Q: What does r2SCAN+rVV10 give for a C atom (in C8H24N4Ta; bonded to 3 H and N, and to Ti of the surface) of reacted Ta(NMe2)5 (split into C8H24N4Ta (on Si and Ti) and C2H6N (on Ti)) on clean C54-TiSi2(001) slab (coverage 0.64 per nm²) (remark: the thin slab distorts; the surface is metastable, as it has a lower form; other products may be lower)?
A: The shortest C-H bond distance is 1.10 Å, the longest C–H bond length is 1.12 Å, the C–N bond length is 1.44 Å, the distance from adsorbate C to the bonded surface Ti atom is 2.64 Å and the vertical distance above the highest heavy atom of the adsorbate-free surface is 2.5 Å.

Task: estimate the r2SCAN+rVV10 result for a C atom (bonded to 3 H and N; one of 8 alike) of gaseous tetrakis(dimethylamido)zirconium (Zr(NMe2)4) (isolated molecule).
Answer: shortest C-H bond distance 1.09 Å, longest C–H bond length 1.10 Å and C–N bond length 1.44 Å

Task: estimate the r2SCAN+rVV10 result for a C atom (bonded to 2 H and 2 C; C-C 1.50 to 1.53 Å; one of 2 alike) of gaseous cyclohexene (isolated molecule).
Answer: shortest C-H bond distance 1.09 Å and longest C–H bond length 1.10 Å

Task: estimate the r2SCAN+rVV10 result for a C atom (bonded to 3 H and N; one of 5 alike) of intact adsorbed HfCp(NMe2)3 on pristine monoclinic HfO2(-111) (coverage 0.76 per nm²).
Answer: shortest C-H bond distance 1.09 Å, longest C–H bond length 1.12 Å, C–N bond length 1.44 Å and vertical distance above the highest heavy atom of the adsorbate-free surface 1.7 Å

Task: estimate the r2SCAN+rVV10 result for a C atom (bonded to 3 H and Al; one of 2 alike) of intact adsorbed AlMe2(OiPr) on amorphous Si3N4 (NH2: 4.3 nm⁻², NH: 4.3 nm⁻²) (coverage 0.86 per nm²) (remark: one small patch, and a learned potential made the glass; the surface is metastable, as it has a lower form).
Answer: shortest C-H bond distance 1.09 Å, longest C–H bond length 1.10 Å, C–Al bond length 1.97 Å and vertical distance above the highest heavy atom of the adsorbate-free surface 2.1 Å

Q: What does r2SCAN+rVV10 give for a C atom (in C2H5; bonded to 3 H and C, and to W of the surface) of reacted EtI (split into C2H5 (on W) and I (on W)) on bare W(110) (coverage 0.88 per nm²) (remark: other products may be lower)?
A: The shortest C-H bond distance is 1.09 Å, the longest C–H bond length is 1.15 Å, the carbon–carbon bond length is 1.53 Å, the distance from adsorbate C to the bonded surface W atom is 2.52 Å and the vertical distance above the highest heavy atom of the adsorbate-free surface is 2.6 Å.

Q: What does r2SCAN+rVV10 give for a C atom (bonded to 2 H and 2 C; one of 2 alike) of intact adsorbed BuSH on Ir(111)-(2×2) with 0.25 ML of O in fcc sites (coverage 0.98 per nm²)?
A: The shortest C-H bond distance is 1.09 Å, the longest C–H bond length is 1.10 Å, the d_min(C–C) is 1.52 Å, the longest C–C bond is 1.53 Å and the vertical distance above the highest heavy atom of the adsorbate-free surface is 2.8 Å.

Q: What does r2SCAN+rVV10 give for a C atom (in C8H24N4Ta; bonded to 3 H and N; one of 8 alike) of reacted Ta(NMe2)5 (split into C8H24N4Ta (on Rh) and C2H6N (on Rh)) on bare Rh(111) (coverage 1.01 per nm²) (remark: other products may be lower)?
A: The shortest C-H bond distance is 1.09 Å, the longest C–H bond length is 1.10 Å, the C–N bond length is 1.44 Å and the vertical distance above the highest heavy atom of the adsorbate-free surface is 5.2 Å.

Task: estimate the r2SCAN+rVV10 result for a C atom (in C2H3O; bonded to 3 H and C) of reacted acetic acid (split into C2H3O (on Ta) and OH (on Ta)) on bare cubic TaN(100), distorted (coverage 0.65 per nm²) (remark: the thin slab distorts; the surface is metastable, as it has a lower form; other products may be lower).
Answer: shortest C-H bond distance 1.09 Å, longest C–H bond length 1.10 Å, carbon–carbon bond length 1.49 Å and vertical distance above the highest heavy atom of the adsorbate-free surface 2.8 Å

Task: estimate the r2SCAN+rVV10 result for a C atom (bonded to 3 H and N; one of 6 alike) of intact adsorbed ZrCp(NMe2)3 on Mo(110)-(2×1) with 0.5 ML of O in threefold hollow sites (coverage 0.89 per nm²) (remark: at best metastable, as a reacted form is lower).
Answer: shortest C-H bond distance 1.09 Å, longest C–H bond length 1.10 Å, C–N bond length 1.48 Å and vertical distance above the highest heavy atom of the adsorbate-free surface 2.1 Å

Task: estimate the r2SCAN+rVV10 result for a C atom (in C10H31N5Ta; bonded to 3 H and N; one of 10 alike) of reacted Ta(NMe2)5 (turned into C10H31N5Ta (with H from the slab, on Ga and O)) on amorphous InGaZnO4 with 6.9 OH per nm² (coverage 0.86 per nm²) (remark: one small patch, and a learned potential made the glass; the surface is metastable, as it has a lower form; other products may be lower).
Answer: shortest C-H bond distance 1.08 Å, longest C–H bond length 1.10 Å, C–N bond length 1.47 Å and vertical distance above the highest heavy atom of the adsorbate-free surface 2.5 Å

Q: What does r2SCAN+rVV10 give for a C atom (bonded to 3 H and C; one of 9 alike) of gaseous tris(tert-butyl)aluminium (Al(tBu)3) (isolated molecule)?
A: The shortest C-H bond distance is 1.09 Å, the longest C–H bond length is 1.10 Å and the carbon–carbon bond length is 1.53 Å.

Q: What does r2SCAN+rVV10 give for a C atom (bonded to 3 H and N; one of 6 alike) of intact adsorbed SiH(NMe2)3 on pristine Ru(0001) (coverage 0.99 per nm²) (remark: at best metastable, as a reacted form is lower)?
A: The shortest C-H bond distance is 1.08 Å, the longest C–H bond length is 1.10 Å, the C–N bond length is 1.49 Å and the vertical distance above the highest heavy atom of the adsorbate-free surface is 3.0 Å.

Task: estimate the r2SCAN+rVV10 result for a C atom (in C12H33N4Ti; bonded to 3 H and N; one of 4 alike) of reacted Ti(NEtMe)4 (turned into C12H33N4Ti (with H from the slab, on O)) on (101) surface of α-cristobalite SiO2 with a single-silanol density of 4.9 nm⁻² (coverage 0.61 per nm²) (remark: other products may be lower).
Answer: shortest C-H bond distance 1.09 Å, longest C–H bond length 1.10 Å, C–N bond length 1.45 Å and vertical distance above the highest heavy atom of the adsorbate-free surface 4.5 Å

Task: estimate the r2SCAN+rVV10 result for a C atom (in C9H24HfN3; bonded to 3 H and N; one of 3 alike) of the adsorbed product of the step O-H* + Hf(NEtMe)4 → O-Hf(NEtMe)3* + HNEtMe on hydroxylated m-ZrO2(-111) at a bridging OH coverage of 4.5 nm⁻² (coverage 0.75 per nm²) (remark: the product may have lower forms).
Answer: shortest C-H bond distance 1.09 Å, longest C–H bond length 1.10 Å, C–N bond length 1.45 Å and vertical distance above the highest heavy atom of the adsorbate-free surface 4.3 Å

Task: estimate the r2SCAN+rVV10 result for a C atom (in C4H10Al; bonded to 3 H and C; one of 2 alike) of reacted AlEt3 (split into C4H10Al (on Co) and C2H5 (on Co)) on pristine Co(0001) (coverage 1.19 per nm²) (remark: other products may be lower).
Answer: shortest C-H bond distance 1.09 Å, longest C–H bond length 1.10 Å, carbon–carbon bond length 1.53 Å and vertical distance above the highest heavy atom of the adsorbate-free surface 3.5 Å

Q: What does r2SCAN+rVV10 give for a C atom (in C2H6N; bonded to 3 H and N; one of 2 alike) of reacted Ta(NMe2)5 (split into C6H18N3Ta (on Si) and 2 × C2H6N (on Si)) on Si(100)-p(2×2) (clean, buckled dimers) (coverage 0.85 per nm²) (remark: other products may be lower)?
A: The shortest C-H bond distance is 1.09 Å, the longest C–H bond length is 1.10 Å, the C–N bond length is 1.45 Å and the vertical distance above the highest heavy atom of the adsorbate-free surface is 1.5 Å.

Q: What does r2SCAN+rVV10 give for a C atom (in CH3; bonded to 3 H, and to 2 Ru of the surface) of reacted SiMe3Cl (split into C2H6Si (on Ru), CH3 (on Ru) and Cl (on Al and Ru)) on clean RuAl(110) (coverage 1.00 per nm²) (remark: other products may be lower)?
A: The shortest C-H bond distance is 1.09 Å, the longest C–H bond length is 1.18 Å, the closest C–Ru contact distance to the surface is 2.20 Å, the longest adsorbate–surface C–Ru bond is 2.35 Å and the vertical distance above the highest heavy atom of the adsorbate-free surface is 1.9 Å.

Q: What does r2SCAN+rVV10 give for a C atom (bonded to 2 H, O and C; one of 2 alike) of gaseous tetrahydrofuran (THF) (isolated molecule)?
A: The shortest C-H bond distance is 1.09 Å, the longest C–H bond length is 1.10 Å, the C–O bond length is 1.43 Å and the carbon–carbon bond length is 1.52 Å.

Task: estimate the r2SCAN+rVV10 result for a C atom (bonded to 3 H and Al, and to Mg of the surface) of intact adsorbed AlMe3 on clean MgO(100) (coverage 0.71 per nm²).
Answer: shortest C-H bond distance 1.09 Å, longest C–H bond length 1.10 Å, C–Al bond length 2.01 Å, distance from adsorbate C to the bonded surface Mg atom 2.53 Å and vertical distance above the highest heavy atom of the adsorbate-free surface 2.6 Å

Q: What does r2SCAN+rVV10 give for a C atom (in CH3; bonded to 3 H, and to Al of the surface; one of 2 alike) of reacted AlMe3 (split into CH3Al (on O) and 2 × CH3 (on Al)) on bare α-Al2O3(0001) (coverage 0.73 per nm²) (remark: other products may be lower)?
A: The shortest C-H bond distance is 1.09 Å, the longest C–H bond length is 1.10 Å, the distance from adsorbate C to the bonded surface Al atom is 1.95 Å and the vertical distance above the highest heavy atom of the adsorbate-free surface is 2.5 Å.

Task: estimate the r2SCAN+rVV10 result for a C atom (bonded to 3 H and C; one of 6 alike) of gaseous triisopropylaluminium (Al(iPr)3) (isolated molecule).
Answer: shortest C-H bond distance 1.09 Å, longest C–H bond length 1.10 Å and carbon–carbon bond length 1.53 Å

Task: estimate the r2SCAN+rVV10 result for a C atom (in C2H5S; bonded to 2 H, C and S) of the adsorbed product of the step EtSH → SEt* + H* (EtSH dissociates at a bond to H) on pristine Cu(111) (coverage 1.14 per nm²) (remark: the product may have lower forms).
Answer: shortest C-H bond distance 1.09 Å, longest C–H bond length 1.10 Å, carbon–carbon bond length 1.51 Å, C–S bond length 1.86 Å and vertical distance above the highest heavy atom of the adsorbate-free surface 3.0 Å

Task: estimate the r2SCAN+rVV10 result for a C atom (bonded to 3 H and C; one of 2 alike) of gaseous tris(dimethylamido)(isopropyl)tin (Sn(iPr)(NMe2)3) (isolated molecule).
Answer: shortest C-H bond distance 1.09 Å, longest C–H bond length 1.10 Å and carbon–carbon bond length 1.53 Å

Q: What does r2SCAN+rVV10 give for a C atom (bonded to 3 H and C; one of 3 alike) of intact adsorbed GaEt3 on clean TiN(100) (coverage 0.86 per nm²)?
A: The shortest C-H bond distance is 1.09 Å, the longest C–H bond length is 1.10 Å, the carbon–carbon bond length is 1.53 Å and the vertical distance above the highest heavy atom of the adsorbate-free surface is 3.2 Å.

Task: estimate the r2SCAN+rVV10 result for a C atom (bonded to 3 H and Al; one of 2 alike) of intact adsorbed AlMe2(OiPr) on clean Si-Co-Si trilayer-terminated CoSi2(111) (coverage 0.91 per nm²) (remark: at best metastable, as a reacted form is lower).
Answer: shortest C-H bond distance 1.09 Å, longest C–H bond length 1.10 Å, C–Al bond length 1.98 Å and vertical distance above the highest heavy atom of the adsorbate-free surface 3.0 Å

Q: What does r2SCAN+rVV10 give for a C atom (in C2H5Zn; bonded to 3 H and C) of reacted ZnEt2 (split into C2H5Zn (on Al) and C2H5 (on Al)) on bare Al(111) (coverage 0.91 per nm²) (remark: other products may be lower)?
A: The shortest C-H bond distance is 1.09 Å, the longest C–H bond length is 1.10 Å, the carbon–carbon bond length is 1.53 Å and the vertical distance above the highest heavy atom of the adsorbate-free surface is 4.1 Å.